At the r2SCAN+rVV10 level, bis(ethylcyclopentadienyl)ruthenium adsorbed on a full inhibitor layer of (dimethylamino)trimethylsilane (bound by SiMe3(NMe2) → SiC5H14N* + ½ H2; 2.0 per nm²), less one molecule per cell, on clean Rh(111) (0.99 nm² periodic slab model) (remark: crowded by its periodic images; r2SCAN+rVV10's magnetism here may be an artefact) shows a closest approach of the molecule's H to any surface Rh atom of 2.63 angstrom, a Δz of the precursor's Ru from the undisturbed layer's top heavy atom, positive above it of 0.5 angstrom and a net Bader charge on the adsorbed molecule of -0.06 e.